DFT results

AlGaRh2 (space group Pmma) by DFT-r2SCAN -> electronic DOS at the Fermi energy 0.27 per eV per atom